First-principles data

* La3PSe6 [Cmc2_1]: r²SCAN+rVV10 shifted to the HSE06 gap theoretical onset–gap separation (E_onset − E_gap) 0.17 eV, absorption threshold for vertical transitions at α = 10 μm⁻¹ 2.60 eV, optical absorption coefficient for vertical transitions at a wavelength of 589 nm 0.00 per μm, ideal solar cell efficiency for a 0.5 μm thick absorber with direct absorption only 13.8 %
* Tl3TmSc2Se6 [C2/m]: r²SCAN+rVV10 shifted to the HSE06 gap (remark: 4f levels left out) theoretical onset–gap separation (E_onset − E_gap) 1.15 eV, absorption threshold for vertical transitions at α = 10 μm⁻¹ 2.95 eV, optical absorption coefficient for vertical transitions at a wavelength of 589 nm 0.28 per μm, ideal solar cell efficiency for a 0.5 μm thick absorber with direct absorption only 7.7 %
* Na2ZrGeS5 [Cmc21]: r²SCAN shifted to the HSE06 gap theoretical onset–gap separation (E_onset − E_gap) 0.08 eV, absorption threshold for vertical transitions at α = 10 μm⁻¹ 3.34 eV, optical absorption coefficient for vertical transitions at a wavelength of 589 nm 1.1 per μm, ideal solar cell efficiency for a 0.5 μm thick absorber with direct absorption only 17.5 %
* CaAl2Si2-type BaCd2As2: r²SCAN+rVV10 shifted to the HSE06 gap theoretical onset–gap separation (E_onset − E_gap) 0.05 eV, absorption threshold for vertical transitions at α = 10 μm⁻¹ 1.95 eV, optical absorption coefficient for vertical transitions at a wavelength of 589 nm 12 per μm, ideal solar cell efficiency for a 0.5 μm thick absorber with direct absorption only 29.3 %
* Zn4O3S [I-42m]: r²SCAN shifted to the HSE06 gap theoretical onset–gap separation (E_onset − E_gap) 0.01 eV, absorption threshold for vertical transitions at α = 10 μm⁻¹ 3.46 eV, optical absorption coefficient for vertical transitions at a wavelength of 589 nm 0.00 per μm, ideal solar cell efficiency for a 0.5 μm thick absorber with direct absorption only 15.0 %
* In3GaN4 [Cm]: r²SCAN shifted to the HSE06 gap theoretical onset–gap separation (E_onset − E_gap) 0.06 eV, absorption threshold for vertical transitions at α = 10 μm⁻¹ 2.29 eV, optical absorption coefficient for vertical transitions at a wavelength of 589 nm 9.1 per μm, ideal solar cell efficiency for a 0.5 μm thick absorber with direct absorption only 30.1 %
* KCrP2Se4S3 [C2]: r²SCAN+rVV10 shifted to the HSE06 gap theoretical onset–gap separation (E_onset − E_gap) 0.06 eV, absorption threshold for vertical transitions at α = 10 μm⁻¹ 2.96 eV, optical absorption coefficient for vertical transitions at a wavelength of 589 nm 0.00 per μm, ideal solar cell efficiency for a 0.5 μm thick absorber with direct absorption only 8.9 %
* α-Hg2MoO4 [C2/c]: r²SCAN+rVV10 shifted to the HSE06 gap theoretical onset–gap separation (E_onset − E_gap) 0.11 eV, absorption threshold for vertical transitions at α = 10 μm⁻¹ 3.11 eV, optical absorption coefficient for vertical transitions at a wavelength of 589 nm 0.00 per μm, ideal solar cell efficiency for a 0.5 μm thick absorber with direct absorption only 10.2 %
* La2Mo2O7 [I4_1/a]: r²SCAN+U shifted to the HSE06 gap theoretical onset–gap separation (E_onset − E_gap) 0.45 eV, absorption threshold for vertical transitions at α = 10 μm⁻¹ 1.43 eV, optical absorption coefficient for vertical transitions at a wavelength of 589 nm 11 per μm, ideal solar cell efficiency for a 0.5 μm thick absorber with direct absorption only 18.6 %
* Cs5RbZnCoO5 [Cm]: r²SCAN+U+rVV10 shifted to the HSE06 gap theoretical onset–gap separation (E_onset − E_gap) 0.45 eV, absorption threshold for vertical transitions at α = 10 μm⁻¹ 3.65 eV, optical absorption coefficient for vertical transitions at a wavelength of 589 nm 0.00 per μm, ideal solar cell efficiency for a 0.5 μm thick absorber with direct absorption only 5.5 %
* Pb3Bi2S6 [C2/m]: r²SCAN shifted to the HSE06 gap+SOC theoretical onset–gap separation (E_onset − E_gap) 0.36 eV, absorption threshold for vertical transitions at α = 10 μm⁻¹ 1.58 eV, optical absorption coefficient for vertical transitions at a wavelength of 589 nm 29 per μm, ideal solar cell efficiency for a 0.5 μm thick absorber with direct absorption only 12.0 %
* AgCu3In4Te8 [P1]: r²SCAN+rVV10 shifted to the HSE06 gap theoretical onset–gap separation (E_onset − E_gap) 0.03 eV, absorption threshold for vertical transitions at α = 10 μm⁻¹ 1.98 eV, optical absorption coefficient for vertical transitions at a wavelength of 589 nm 15 per μm, ideal solar cell efficiency for a 0.5 μm thick absorber with direct absorption only 30.0 %